| Formula | Symmetry | Functional | net spin moment [Bohr magnetons per atom] |
|---|---|---|---|
| rhombohedral Zr3C2As2 | R-3m | r²SCAN | 0.00 |
| tetragonal KLu2Sc3Ir4Au2 | P4/mmm | GGA-PBEsol | 0.00 |
| orthorhombic LiSr4BiTe3 | Pmmn | r2SCAN+rVV10 | 0.00 |
| rhombohedral Cd4Ti8N7 | R-3m | r²SCAN | 0.00 |